Computed values

tetragonal NiTi$_{17}$N$_{18}$ in P4/mmm, #123 was studied in DFT (r2SCAN), where its E$_{form}$ equals -1.83 eV/atom.